Simulation summary

* Zr at the Σ13 (510)[001] symmetric tilt grain boundary in fcc Cu, substituting on the most compressed Cu site, one solute atom per 0.98 nm²: r2SCAN (remark: this method missed its lab check) E_seg vs. substitutional solute in bulk Cu (E_seg < 0: segregation favored) 0.79 eV